Calculations on Mo [Im-3m, cubic] (sheared along [11-1] on (123), cell otherwise free to relax) with RPBE yield a shear stress based on instantaneous area at a shear strain γ of 21% of 16.3 GPa, a shear stress based on instantaneous area at a shear strain γ of 24.5% of 16.6 GPa, a shear stress based on instantaneous area at a shear strain γ of 26.2% of 16.4 GPa and a shear stress based on instantaneous area at a shear strain γ of 28% of 15.6 GPa.
Calculations on Mo(CO)6 adsorbed on a full inhibitor layer of trichloro(propyl)silane (bound by Si(nPr)Cl3 + H* → SiC3H7Cl2* + HCl; 2.7 per nm²), less one molecule per cell, on amorphous Al₂O₃ with 7.2 OH per 100 Å² of surface (1.11 nm² surface unit cell) with ωB97M-V//r²SCAN+rVV10 (remark: not checked against measurements; one patch of a glass that a learned potential made; the slab has a lower form) yield an energy of molecular adsorption, with negative values meaning bound of -0.90 eV.